Relaxed structures from a DFT study of interstitial Na at the threading screw (c-type) dislocation in AlN (P63mc)

They can include metastable forms and reference structures, such as a clean host or a free molecule. Learned potentials proposed many of the starting structures, and made any amorphous part.

The defect in the dipole's cell (Al336N336Na, net moment 1 μB), relaxed in r2SCAN:
673
Lattice="17.0646 -18.8737 2.4891 20.2065 18.8737 -2.4891 0 0 9.9566" pbc="T T T"
N 26.647 11.692 -1.41
N 17.387 11.663 -1.324
N 15.851 14.318 -1.281
N 20.468 11.688 -1.194
N 23.558 11.699 -1.228
N 18.921 14.397 -1.072
Al 14.228 9.879 -1.025
N 22.017 14.403 -1.031
Al 26.67 9.89 -0.869
Al 15.8 7.217 -0.827
Al 25.107 7.202 -0.752
Al 17.357 9.869 -0.764
Al 15.801 12.516 -0.823
N 20.466 17.103 -0.766
Al 18.902 7.182 -0.651
Al 23.562 9.892 -0.687
Al 25.124 12.582 -0.666
Al 17.345 4.501 -0.564
Al 22.008 7.186 -0.627
Al 20.458 9.88 -0.65
Al 18.909 12.571 -0.61
Al 22.016 12.582 -0.561
Al 20.452 4.492 -0.479
Al 23.565 4.49 -0.54
Al 17.352 15.254 -0.478
Al 20.467 15.272 -0.364
N 34.37 1.812 -0.194
N 4.914 4.508 -0.099
Al 1.807 0.887 0.115
Al 4.903 0.887 0.104
N 7.98 4.618 0.098
Al 14.11 -0.918 0.196
Al 26.521 -0.949 0.197
Al 35.965 0.886 0.178
N 31.204 1.856 0.225
N 9.335 2.08 0.177
Al 7.944 0.93 0.256
N 32.853 4.537 0.259
Al 32.798 0.919 0.382
N 9.598 7.209 0.398
Al 15.765 -3.575 0.491
Al 25.066 -3.602 0.48
Al 6.456 3.599 0.488
N 11.158 9.896 0.534
N 11.067 -4.495 0.606
Al 29.572 -1.444 0.614
N 11.158 4.506 0.586
N 29.779 -4.53 0.67
Al 11.064 1.506 0.675
N 29.717 4.54 0.696
Al 12.665 -3.521 0.828
Al 7.979 6.353 0.807
N 12.708 7.204 0.755
Al 26.593 -6.355 0.868
Al 28.055 -3.788 0.88
Al 9.448 3.776 0.884
N 28.184 7.211 0.884
N 14.257 9.892 0.877
N 12.872 1.965 1.035
Al 31.321 3.599 0.969
N 26.632 9.889 1.03
N 7.983 -4.478 1.064
N 28.125 1.869 1.144
N 26.586 4.536 1.101
N 14.279 4.554 1.091
N 15.816 7.207 1.073
N 25.069 7.209 1.144
N 17.371 9.877 1.135
N 15.832 12.535 1.072
Al 11.134 -6.277 1.187
N 31.397 -1.93 1.161
N 9.568 -1.728 1.231
Al 11.116 6.306 1.163
N 18.902 7.175 1.248
N 23.539 9.904 1.212
N 25.095 12.602 1.236
Al 9.574 -8.979 1.328
Al 29.733 -6.307 1.271
N 17.342 4.472 1.336
Al 29.778 6.311 1.299
N 21.991 7.185 1.274
Al 12.668 8.995 1.313
N 20.454 9.89 1.251
N 18.916 12.593 1.291
N 22.004 12.603 1.338
N 4.909 -4.471 1.358
N 20.438 4.471 1.422
N 23.532 4.479 1.362
N 17.377 15.29 1.427
Al 9.57 -3.61 1.518
N 6.437 -1.77 1.539
N 25.068 1.776 1.535
Al 28.175 3.68 1.546
Al 28.221 8.995 1.474
Al 14.214 11.674 1.475
N 20.467 15.301 1.536
Al 8.021 -6.293 1.559
Al 31.32 -3.67 1.622
N 15.764 1.749 1.572
Al 12.702 3.684 1.556
Al 14.234 6.342 1.571
Al 26.647 6.325 1.635
Al 15.787 8.998 1.62
N 3.361 -1.768 1.687
N 34.407 -1.767 1.691
N 18.873 1.768 1.656
N 21.978 1.77 1.654
Al 25.103 8.994 1.72
Al 26.657 11.659 1.674
Al 15.836 14.261 1.748
Al 17.334 6.291 1.808
Al 23.552 6.292 1.85
Al 18.902 8.973 1.801
Al 22.006 8.984 1.835
Al 17.365 11.648 1.759
Al 6.477 -3.604 1.927
Al 29.473 0.988 1.937
Al 15.77 3.606 1.908
Al 25.102 3.606 1.934
Al 20.447 6.285 1.905
Al 20.461 11.675 1.882
Al 23.562 11.685 1.851
N 26.438 -0.951 2.045
N 17.289 -0.929 1.981
N 20.398 -0.924 1.959
N 23.47 -0.934 1.971
N 1.801 0.926 2.015
N 4.904 0.933 2.009
Al 18.92 14.359 2.007
Al 22.02 14.374 2.047
Al 3.369 -3.599 2.092
N 14.086 -0.974 2.115
N 7.949 0.947 2.121
N 35.954 0.932 2.073
Al 18.882 3.598 2.063
Al 21.993 3.596 2.07
N 18.863 -3.612 2.247
Al 7.891 -0.88 2.231
Al 10.677 -0.707 2.209
N 29.231 -0.725 2.173
Al 14.134 0.948 2.184
Al 26.582 0.88 2.175
N 21.973 -3.619 2.254
Al 32.758 -0.975 2.302
Al 17.312 0.91 2.326
Al 20.426 0.908 2.348
Al 23.531 0.905 2.317
N 32.777 0.937 2.293
Al 20.496 17.067 2.309
N 18.868 -14.375 2.351
N 20.424 -6.299 2.429
N 15.748 -3.615 2.386
N 25.082 -3.636 2.388
Al 1.816 -0.907 2.4
Al 4.905 -0.907 2.351
Al 35.977 -0.907 2.401
N 10.978 1.01 2.441
N 6.473 3.624 2.393
N 15.748 -14.372 2.459
N 17.316 -11.686 2.53
N 20.425 -11.68 2.491
N 18.872 -8.989 2.522
N 21.977 -8.982 2.548
N 17.317 -6.297 2.49
N 23.538 -6.313 2.515
N 23.521 -11.647 2.604
N 15.77 -8.994 2.641
N 14.21 -11.663 2.715
N 25.098 -8.999 2.724
N 14.209 -6.332 2.695
N 12.636 -3.675 2.733
N 28.182 -3.695 2.723
Al 15.734 -1.765 2.723
Al 18.854 -1.781 2.651
Al 21.943 -1.785 2.655
Al 3.358 1.785 2.693
N 9.552 3.702 2.743
N 8.024 6.33 2.706
N 26.645 -6.331 2.765
Al 24.984 -1.794 2.754
Al 6.438 1.79 2.784
Al 17.321 -15.291 2.905
Al 20.424 -15.292 2.871
N 12.647 -8.981 2.899
Al 20.419 -4.48 2.898
Al 27.973 -1.816 2.897
Al 34.4 1.762 2.853
N 31.321 3.736 2.857
Al 18.877 -12.594 3.047
N 11.085 -11.66 3.017
Al 17.323 -4.476 2.962
Al 23.518 -4.492 2.971
Al 9.492 1.858 3.049
Al 4.909 4.488 2.977
Al 14.216 -15.286 3.095
Al 21.97 -12.585 3.085
Al 20.425 -9.886 3.109
Al 18.878 -7.183 3.068
Al 21.97 -7.179 3.087
N 11.086 -6.294 3.088
N 11.158 6.282 3.064
Al 15.776 -12.59 3.159
Al 17.334 -9.894 3.154
Al 23.512 -9.869 3.218
N 9.536 -8.978 3.227
Al 15.791 -7.198 3.198
N 29.788 -6.262 3.173
Al 14.241 -4.533 3.178
Al 26.604 -4.514 3.243
Al 7.976 4.528 3.23
N 29.737 6.318 3.2
N 12.71 8.976 3.213
Al 14.234 -9.878 3.341
Al 25.066 -7.198 3.261
Al 12.725 -1.954 3.32
Al 32.913 4.563 3.307
Al 12.68 -12.56 3.412
N 9.427 -3.716 3.387
Al 31.387 2.012 3.444
N 28.067 3.757 3.431
N 28.192 9.003 3.373
N 14.265 11.682 3.372
Al 26.632 -9.873 3.466
Al 12.682 -7.192 3.486
N 7.959 -6.321 3.46
N 12.668 3.528 3.453
N 14.248 6.275 3.465
N 26.602 6.35 3.534
Al 9.565 7.197 3.468
N 15.809 8.98 3.518
Al 11.126 -9.88 3.638
Al 28.183 -7.179 3.57
N 31.405 -3.582 3.551
N 25.08 9.006 3.619
Al 11.122 9.892 3.614
N 26.638 11.679 3.574
N 15.829 14.387 3.641
Al 11.103 -4.507 3.673
N 29.656 1.472 3.699
Al 11.074 4.502 3.684
N 17.347 6.269 3.706
N 18.91 8.973 3.7
N 22 8.984 3.736
N 17.376 11.675 3.653
Al 9.57 -7.2 3.846
Al 29.707 -4.459 3.752
N 6.434 -3.57 3.836
N 10.965 -1.362 3.806
N 15.784 3.564 3.799
N 25.067 3.58 3.843
Al 29.746 4.516 3.764
N 20.445 6.272 3.804
N 23.533 6.281 3.753
Al 12.662 7.193 3.845
N 20.465 11.688 3.783
N 23.554 11.704 3.751
N 18.926 14.388 3.906
N 22.021 14.404 3.948
N 3.349 -3.569 3.992
N 26.575 0.865 4.043
N 18.882 3.573 3.961
N 21.978 3.573 3.969
Al 28.212 7.212 3.954
Al 14.224 9.884 3.956
N 7.909 -0.86 4.078
N 14.122 0.868 4.097
Al 14.197 4.488 4.146
Al 15.776 7.189 4.15
Al 26.662 9.883 4.114
Al 15.795 12.55 4.149
Al 7.974 -4.588 4.181
Al 9.292 -2.048 4.21
N 4.893 -0.872 4.25
N 32.929 -0.886 4.237
N 17.304 0.878 4.218
N 20.421 0.88 4.247
N 23.516 0.874 4.218
Al 27.983 2.041 4.194
Al 26.6 4.596 4.215
Al 25.085 7.225 4.229
Al 17.344 9.87 4.213
N 20.497 17.103 4.21
N 1.822 -0.873 4.298
N 36.032 -0.856 4.296
Na 29.905 -0.673 4.262
Al 12.455 1.766 4.252
Al 18.888 7.181 4.325
Al 20.452 9.88 4.329
Al 23.553 9.899 4.293
Al 25.123 12.585 4.313
Al 4.911 -4.5 4.438
Al 17.313 4.492 4.411
Al 23.539 4.498 4.441
Al 21.995 7.19 4.353
Al 18.909 12.567 4.374
Al 22.014 12.583 4.418
N 18.88 -1.811 4.549
Al 20.433 4.493 4.499
Al 17.37 15.254 4.503
N 15.798 -1.821 4.617
N 21.979 -1.815 4.555
N 3.385 1.813 4.593
Al 15.706 1.804 4.592
Al 25.086 1.797 4.637
Al 20.475 15.271 4.614
Al 31.847 -2.209 4.712
Al 6.443 -1.804 4.677
N 25.08 -1.821 4.655
Al 34.521 -1.804 4.713
N 6.52 1.812 4.685
Al 18.862 1.806 4.725
Al 21.981 1.805 4.733
N 17.316 -15.261 4.804
N 20.427 -15.261 4.771
N 20.433 -4.502 4.798
N 28.151 -1.931 4.771
Al 3.369 -1.806 4.773
N 34.447 1.824 4.755
N 18.877 -12.578 4.947
N 17.327 -4.505 4.861
N 23.55 -4.512 4.872
N 9.7 1.86 4.906
N 4.939 4.5 4.879
N 14.202 -15.262 4.991
N 21.985 -12.57 4.986
N 20.433 -9.884 5.01
N 18.88 -7.195 4.968
N 21.989 -7.191 4.988
Al 20.43 -0.883 5.04
N 15.764 -12.574 5.059
N 17.329 -9.895 5.053
N 23.54 -9.877 5.117
N 15.788 -7.222 5.096
N 14.265 -4.611 5.073
N 26.671 -4.54 5.132
Al 17.342 -0.88 5.054
Al 23.527 -0.879 5.065
Al 26.689 -0.938 5.134
Al 1.832 0.89 5.093
Al 4.942 0.884 5.093
N 8.057 4.517 5.12
Al 17.317 -17.089 5.212
N 14.215 -9.867 5.239
N 25.104 -7.21 5.157
N 12.911 -2.072 5.152
Al 14.304 -0.922 5.224
Al 8.132 0.925 5.186
Al 36.012 0.896 5.158
N 32.912 4.615 5.206
N 12.664 -12.518 5.303
Al 18.886 -3.577 5.327
Al 21.986 -3.581 5.33
N 31.528 2.065 5.294
Al 18.878 -14.392 5.429
N 26.669 -9.886 5.365
N 12.65 -7.198 5.388
Al 32.947 0.949 5.391
N 9.61 7.194 5.366
Al 15.778 -14.392 5.536
N 11.094 -9.875 5.538
N 28.237 -7.2 5.466
Al 20.432 -6.276 5.508
Al 15.791 -3.591 5.452
Al 25.088 -3.588 5.468
Al 6.48 3.583 5.482
N 11.156 9.878 5.512
Al 17.335 -11.693 5.608
Al 20.427 -11.685 5.569
Al 18.884 -8.983 5.599
Al 21.975 -8.975 5.629
Al 17.341 -6.282 5.565
Al 23.532 -6.282 5.598
N 11.089 -4.497 5.571
N 29.819 -4.481 5.645
N 11.178 4.503 5.577
Al 23.513 -11.668 5.692
Al 15.8 -8.994 5.722
N 9.54 -7.191 5.746
Al 11.186 -1.493 5.655
N 29.739 4.516 5.674
N 12.705 7.19 5.741
Al 14.245 -11.659 5.791
Al 25.078 -8.988 5.803
Al 14.27 -6.342 5.789
Al 26.631 -6.299 5.837
Al 28.167 -3.517 5.795
Al 9.58 3.531 5.805
Al 8.018 6.296 5.778
Al 12.8 -3.767 5.862
Al 29.796 1.482 5.852
N 28.185 7.218 5.855
N 14.262 9.88 5.854
Al 12.682 -8.986 5.977
N 9.377 -1.955 6.022
N 28.006 1.968 6.033
Al 31.435 3.767 6.003
N 14.266 4.486 6.028
N 15.81 7.186 6.045
N 26.643 9.909 6.013
N 15.854 12.531 6.044
Al 11.126 -11.668 6.101
N 7.97 -4.545 6.085
N 26.592 4.566 6.117
N 25.071 7.222 6.128
N 17.373 9.866 6.11
Al 11.132 -6.295 6.152
Al 29.726 -6.274 6.241
N 12.68 1.739 6.194
Al 11.114 6.285 6.153
N 18.903 7.173 6.225
N 20.457 9.889 6.229
N 23.543 9.91 6.192
N 25.107 12.613 6.212
Al 9.575 -8.984 6.305
N 4.909 -4.465 6.337
N 17.343 4.475 6.314
N 23.536 4.475 6.341
Al 29.776 6.317 6.261
N 21.994 7.185 6.253
Al 12.672 8.985 6.29
N 18.925 12.588 6.273
N 22.011 12.605 6.317
N 20.443 4.471 6.4
Al 14.233 11.665 6.443
N 17.389 15.282 6.406
Al 9.549 -3.674 6.544
N 31.477 -1.82 6.456
N 25.103 1.743 6.541
N 15.813 1.777 6.496
Al 12.68 3.619 6.484
Al 14.229 6.298 6.524
Al 28.228 9.004 6.451
N 20.477 15.3 6.512
Al 8.015 -6.334 6.562
N 34.518 -1.781 6.613
N 6.488 -1.741 6.573
N 18.891 1.77 6.627
N 21.996 1.766 6.635
Al 28.17 3.696 6.58
Al 26.65 6.348 6.628
Al 15.787 8.983 6.593
Al 31.283 -3.704 6.713
N 3.383 -1.765 6.673
Al 25.109 9.009 6.701
Al 17.371 11.64 6.734
Al 26.681 11.692 6.651
Al 17.336 6.291 6.785
Al 23.556 6.292 6.829
Al 18.906 8.97 6.778
Al 22.01 8.985 6.813
Al 23.572 11.692 6.829
Al 15.859 14.259 6.779
Al 6.483 -3.6 6.906
N 20.437 -0.924 6.939
Al 15.776 3.61 6.885
Al 25.109 3.597 6.909
Al 20.45 6.285 6.883
Al 20.468 11.674 6.862
N 17.338 -0.928 6.958
N 23.551 -0.933 6.959
N 1.825 0.927 6.994
N 4.947 0.935 6.988
Al 18.888 3.599 7.038
Al 18.927 14.361 6.983
Al 22.031 14.377 7.025
N 17.337 -17.055 7.113
Al 3.375 -3.597 7.075
N 26.757 -1.001 7.063
N 14.298 -0.936 7.088
Al 26.712 0.912 7.149
N 35.985 0.929 7.062
N 8.155 0.981 7.106
Al 21.999 3.595 7.05
N 18.881 -3.611 7.227
N 21.993 -3.619 7.229
Al 8.121 -0.941 7.178
Al 30.273 -0.546 7.23
Al 11.572 0.724 7.179
Al 14.36 0.89 7.195
N 18.885 -14.373 7.329
Al 4.945 -0.905 7.334
Al 17.351 0.912 7.3
Al 20.445 0.909 7.327
Al 23.558 0.906 7.307
N 32.899 0.915 7.254
Al 20.495 17.063 7.293
N 15.772 -14.362 7.437
N 20.434 -6.3 7.408
N 15.773 -3.617 7.358
N 25.111 -3.637 7.363
N 11.272 -0.992 7.416
Al 1.84 -0.906 7.383
Al 33.059 -0.914 7.364
Al 36.034 -0.91 7.405
N 6.494 3.62 7.377
N 17.327 -11.681 7.508
N 20.437 -11.683 7.47
N 18.88 -8.99 7.5
N 21.988 -8.99 7.528
N 17.327 -6.299 7.466
N 23.547 -6.309 7.497
N 23.546 -11.678 7.588
N 15.778 -8.985 7.621
Al 18.888 -1.781 7.633
Al 21.989 -1.786 7.63
N 14.23 -11.637 7.69
N 25.102 -9.008 7.7
N 14.226 -6.319 7.689
N 26.658 -6.349 7.726
N 12.695 -3.69 7.721
N 28.236 -3.702 7.708
Al 15.809 -1.782 7.744
Al 25.11 -1.784 7.689
Al 3.383 1.786 7.668
Al 6.509 1.772 7.719
N 9.608 3.684 7.71
N 8.036 6.338 7.669
Al 20.441 -15.292 7.849
N 29.787 1.166 7.767
Al 17.339 -15.286 7.884
N 12.651 -8.973 7.877
Al 17.339 -4.481 7.937
Al 20.434 -4.48 7.876
Al 34.437 1.785 7.862
N 31.345 3.717 7.88
Al 18.886 -12.593 8.026
N 11.095 -11.652 8.003
Al 18.886 -7.184 8.046
Al 23.535 -4.484 7.952
Al 12.755 -1.846 8.02
Al 4.92 4.481 7.958
Al 14.24 -15.267 8.056
Al 15.787 -12.58 8.135
Al 21.982 -12.594 8.067
Al 17.34 -9.891 8.134
Al 20.431 -9.889 8.088
Al 21.979 -7.183 8.065
N 11.091 -6.27 8.053
N 29.782 -6.309 8.144
N 11.161 6.301 8.055
Al 23.524 -9.888 8.194
N 9.54 -8.961 8.206
Al 15.802 -7.192 8.185
Al 25.073 -7.205 8.231
Al 14.272 -4.516 8.205
Al 26.624 -4.537 8.176
Al 28.16 -1.956 8.237
Al 8.004 4.54 8.159
N 29.74 6.314 8.16
N 12.712 8.982 8.19
Al 14.243 -9.861 8.321
Al 31.335 1.909 8.298
Al 9.52 1.962 8.3
Al 32.928 4.546 8.328
N 14.268 11.667 8.344
Al 12.711 -12.517 8.395
Al 26.632 -9.89 8.442
N 9.581 -3.514 8.442
N 12.821 3.726 8.354
N 14.289 6.329 8.425
N 28.195 8.997 8.35
Al 12.685 -7.182 8.459
Al 28.18 -7.201 8.55
N 8 -6.263 8.457
N 31.442 -3.773 8.537
N 28.187 3.601 8.469
N 26.637 6.305 8.522
Al 9.565 7.198 8.452
N 15.822 8.992 8.494
Al 11.128 -9.869 8.619
Al 11.145 4.514 8.642
N 25.093 8.996 8.598
Al 11.12 9.882 8.592
Al 11.176 -4.49 8.67
Al 29.741 -4.537 8.748
N 17.362 6.277 8.688
N 23.547 6.273 8.728
N 18.92 8.97 8.678
N 22.007 8.982 8.714
Al 9.587 -7.18 8.837
N 6.465 -3.555 8.797
N 29.92 -1.374 8.757
N 11.281 1.378 8.778
N 15.816 3.577 8.795
N 25.092 3.563 8.802
Al 29.787 4.534 8.761
N 20.456 6.271 8.782
Al 12.678 7.204 8.811
N 18.904 3.573 8.937
N 21.997 3.571 8.948
Al 28.223 7.206 8.941
N 3.366 -3.568 8.973
N 14.338 0.871 9.043
Al 8.056 -4.479 9.138
N 8.13 -0.859 9.093
N 26.708 0.845 9.054
Al 14.279 4.594 9.144
Al 9.805 -1.756 9.247
N 4.946 -0.872 9.226
N 32.988 -0.898 9.206
N 17.36 0.878 9.199
N 20.447 0.879 9.225
N 23.556 0.874 9.201
Al 28.359 1.803 9.165
Al 12.957 2.059 9.18
Al 26.66 4.515 9.175
Al 31.563 -2.052 9.285
N 1.831 -0.877 9.28
N 36.012 -0.882 9.302
Al 4.941 -4.488 9.413
N 18.851 -1.81 9.532
N 21.953 -1.82 9.525
Al 6.55 -1.797 9.592
N 15.718 -1.806 9.645
N 25.018 -1.849 9.573
N 3.354 1.813 9.567
N 6.442 1.828 9.614
Al 15.812 1.81 9.633
Al 25.159 1.796 9.59
N 20.439 -15.26 9.748
Al 3.398 -1.804 9.743
Al 18.898 1.808 9.712
Al 22.009 1.804 9.711
N 17.326 -15.259 9.783
N 17.3 -4.497 9.839
N 20.417 -4.501 9.776
Al 34.471 -1.828 9.752
N 18.878 -12.576 9.925
N 18.869 -7.191 9.947
N 23.527 -4.519 9.852
N 12.533 -1.85 9.878
N 14.213 -15.257 9.96
N 15.766 -12.569 10.036
N 21.988 -12.577 9.966
N 17.321 -9.886 10.033
N 20.429 -9.885 9.988
N 21.978 -7.195 9.964
N 27.897 -2.129 10.05
Al 17.303 -0.878 10.043
Al 20.412 -0.885 10.016
Al 23.497 -0.89 10.026
N 23.532 -9.885 10.091
N 15.762 -7.192 10.082
N 25.079 -7.24 10.13
N 26.59 -4.643 10.071
N 14.184 -4.509 10.096
Al 17.338 -17.085 10.195
N 14.21 -9.865 10.22
N 12.669 -12.533 10.293
N 26.664 -9.89 10.344
Al 18.869 -3.576 10.305
Al 21.97 -3.582 10.309
Al 18.885 -14.39 10.407
N 12.636 -7.187 10.357
Al 15.784 -14.386 10.513
Al 20.428 -11.687 10.548
N 11.093 -9.872 10.516
N 28.224 -7.214 10.454
Al 17.328 -6.274 10.548
Al 20.424 -6.276 10.485
Al 17.334 -11.687 10.586
Al 18.879 -8.981 10.578
Al 21.971 -8.978 10.604
Al 23.521 -6.29 10.571
Al 23.516 -11.674 10.662
Al 15.789 -8.978 10.702
N 9.543 -7.183 10.733
Al 14.246 -11.659 10.775
Al 25.066 -9.005 10.781
Al 14.228 -6.287 10.761
Al 12.679 -8.975 10.955
Al 11.127 -11.666 11.075
N 17.305 -17.062 12.094
